## a shorted capacitor of tetragonal (P4mm) PbZr0.5Ti0.5O3 (001) between Ni(001) electrodes, 17 cation planes thick, ending in (Zr,Ti)O2, ordered alloy, fcc Ni strained to fit the film, abrupt single-domain model, planes counted from the interface that the polarization points away from
r2SCAN+rVV10 results
remark: not checked against measurements
cation ⟨q_Bader⟩ in cation layer 13: 2.47 e
cation ⟨q_Bader⟩ in cation layer 14: 1.40 e
cation ⟨q_Bader⟩ in cation layer 15: 2.46 e
cation ⟨q_Bader⟩ in cation layer 16: 1.36 e
cation ⟨q_Bader⟩ in cation layer 17: 2.16 e